Computed values

Crystal & Space group & Case & Functional & Remark & Result \\
\hline
Ge + Rh system (two neutral atoms in free space) & - & lowest electronic state found, spin-unrestricted & scalar-relativistic r2SCAN & - & ⟨S**2⟩ at r = 0.3 Å 0.75; ⟨S**2⟩ at r = 0.35 Å 0.76; ⟨S**2⟩ at r = 0.4 Å 0.76; ⟨S**2⟩ at r = 0.45 Å 0.76; ⟨S**2⟩ at r = 0.5 Å 3.75; ⟨S**2⟩ at r = 0.6 Å 0.76 \\
wurtzite ZnO & P63mc & interstitial Na & DD-RSH-CAM + a hydrogenic model with r2SCAN's band mass & a lower state may be missing; the host's gap may be too wide; this method missed its lab check & ε(0/1+) − Ev 3.91 eV; Ec − ε(0/1+) 0.03 eV \\
zinc-blende Si₀.₅Ge₀.₅ & - & Cᵢ, an ordered alloy, charge -1, Cs symmetry, local vibrational mode: the 3rd highest of 3, mostly of atoms other than the defect's C & r2SCAN & - & harmonic vibrational frequency shift on substituting ¹³C for the defect's ¹²C -0.7 cm^-1 \\
Re + Bi system (two neutral atoms in free space) & - & lowest electronic state found, relative to the separate atoms & scalar-relativistic r2SCAN & not checked against measurements; lacks spin-orbit coupling, which matters here & interatomic potential at 1.2 Å 155.0 eV; interatomic potential at 1.3 Å 102.2 eV; interatomic potential at 1.4 Å 67.87 eV; interatomic potential at 1.5 Å 45.27 eV; interatomic potential at 1.6 Å 29.42 eV; interatomic potential at 1.8 Å 11.09 eV \\
La(NH₂)₂⁻(g) → La(NH₂)(g) + NH₂⁻(g) & - & - & ωB97M-V//ωB97X-D3(BJ) & not checked against measurements & dissociation energy D_0 3.76 eV \\
gas-phase bond fission of PF₂Br yielding PF₂ + Br & - & - & r2SCAN-D4//ωB97X-D3(BJ) & not checked against measurements & 0 K bond dissociation energy 3.02 eV \\
an isolated pair of neutral S and Sr atoms & - & lowest electronic state found, classical scattering by the repulsive part of the potential, by centre-of-mass energy & scalar-relativistic ωB97M-V & not checked against measurements & diffusion cross-section Q⁽¹⁾ at E = 100 eV 4.10 Å²; diffusion cross-section Q⁽¹⁾ at E = 300 eV 2.41 Å²; diffusion cross-section Q⁽¹⁾ at E = 1000 eV 1.14 Å²; diffusion cross-section Q⁽¹⁾ at E = 3000 eV 0.542 Å² \\
3C-SiC & F4̄3m, #216 & Rh_{Si}, with the pure elements as reservoirs & rev-vdW-DF2 with HSE06 band edges & not checked against measurements & defect formation energy E^f for a mid-gap Fermi level 3.73 eV; stable charge state q at midgap EF 1 e \\